Calculated properties

With r2SCAN on r2SCAN+rVV10 geometries, we obtain for a slab model of the orthorhombic Pca21 ZrO2 (100) surface (free-standing, 4 cation layers) (polar c axis, coverage of 2 H2O per 26 Å² on each face) (remark: the same calculation in r2SCAN+rVV10 missed its lab check) a surface energy (mean of both faces, relative to the crystal and free H2O at 0 K) of -0.13 J/m2 and an energy change from the bare film (per H2O taken up, negative if favorable) of -1.623 eV.
Calculations on an isolated slab with 16 metal-atom layers built from bulk P21/c HfO2 in the (011) orientation (adsorbate-free) with r2SCAN on r2SCAN+rVV10 geometries (remark: not checked against measurements) yield a surface energy (mean of both faces) of 1.75 J/m2, an energy relative to the bulk monoclinic (P21/c) phase of 254.7 meV per cation and a magnitude of the difference between its faces' vacuum levels of 0.01 eV.
With r2SCAN+rVV10, we obtain for a free-standing (001) film of 10 cation layers cut from α-PbO2-type (Pbcn) GeO2 (indexed on a 4.3 × 5.3 × 4.8 Å cell, bare) (remark: not checked against measurements) a surface energy (mean of both faces) of 1.87 J/m2, an energy relative to the bulk rutile (P42/mnm) phase of 367.8 meV per cation, an energy of the crystal that it was cut from relative to the bulk rutile (P42/mnm) phase of 99.7 meV per cation and a magnitude of the difference between its faces' vacuum levels of 0.00 eV.
Calculations on a slab model of the orthorhombic Pca21 Hf0.5Zr0.5O2 (010) surface (free-standing, 4 cation layers) (polar axis [001], Hf planes alternating with Zr planes, O → 2 F substitution at a coverage of 2 per 27 Å² on each surface) with PBEsol on r2SCAN+rVV10 geometries (remark: not checked against measurements; it may have no barrier to the lower form; only metastable) yield a surface energy (mean of both faces, relative to the crystal and free HF and H2O at 0 K) of -0.84 J/m2, an energy relative to the bulk monoclinic (P21/c) phase and free HF and H2O at 0 K of -294.6 meV per cation, an energy change from the bare film (per O replaced by 2 F, taking up HF and giving off H2O, negative if favorable) of -2.182 eV and a magnitude of the difference between its faces' vacuum levels of 1.94 eV.
With r2SCAN+rVV10, we obtain for a free-standing (001) film of 6 cation layers cut from β (C2/m) Ga2O3 (indexed on a 12.2 × 3.0 × 5.8 Å cell, 2×1 cell, with 5 H2O taken up on each face per 37 Å² cell) (remark: this method missed its lab check) a surface energy (mean of both faces, relative to the crystal and free H2O at 0 K) of -1.11 J/m2 and an energy change from the bare film (per H2O taken up, negative if favorable) of -1.386 eV.
With r2SCAN+rVV10//rev-vdW-DF2, we obtain for the (102) face of WSi2 [No. 139] (outer planes as cut: W/Si/Si/W at depths of 0.0/0.4/0.8/1.2 Å, axes: 3.2 × 3.2 × 7.9 Å) (remark: not checked against measurements) a surface energy (at mid-range chemical potentials) of 3.63 J/m2.
With PBEsol on r2SCAN+rVV10 geometries, we obtain for a free-standing (110) film of 3 cation layers cut from rutile (P42/mnm) TiO2 (bare) (remark: not checked against measurements) a surface energy (mean of both faces) of 0.85 J/m2 and a magnitude of the difference between its faces' vacuum levels of 0.00 eV.
Calculations on the (021) face of ScSi [No. 63] (outer planes as cut: Sc/Sc/Si/Si at depths of 0.0/0.2/1.3/1.8 Å, axes: 4.0 × 9.9 × 3.7 Å) with RPBE//rev-vdW-DF2 (remark: not checked against measurements) yield a surface energy (at mid-range chemical potentials) of 1.68 J/m2.
With LDA on rescaled PBEsol geometries, we obtain for the (100) face of Pb [No. 225] (assuming the surface does not reconstruct) (remark: not checked against measurements) a surface energy of 0.49 J/m2. Experimentally, Pb (fcc, Fm-3m) has a mean surface energy of 0.56 J/m².
Calculations on the (111) face of NiAl [No. 221] (outer planes as cut: Al/Ni/Al/Ni at depths of 0.0/0.8/1.7/2.5 Å) with rev-vdW-DF2 (remark: not checked against measurements) yield a surface energy (at mid-range chemical potentials) of 1.99 J/m2, a surface energy (Al-poor limit) of 2.14 J/m2 and a surface energy (Al-rich limit) of 1.85 J/m2.
Calculations on the (213) face of Pt2Si [No. 139] (outer planes as cut: Pt/Si/Pt/Pt at depths of 0.0/0.3/0.7/1.3 Å, axes: 4.0 × 4.0 × 6.0 Å) with r2SCAN+rVV10//rev-vdW-DF2 (remark: not checked against measurements) yield a surface energy of 1.84 J/m2.
Calculations on an unsupported (101) slab of rutile SnO2 (space group P42/mnm) containing 10 cation layers (adsorbate-free) with LDA on r2SCAN+rVV10 geometries (remark: not checked against measurements) yield a surface energy (mean of both faces) of 1.80 J/m2, an energy relative to the bulk rutile (P42/mnm) phase of 305.4 meV per cation and a magnitude of the difference between its faces' vacuum levels of 0.00 eV.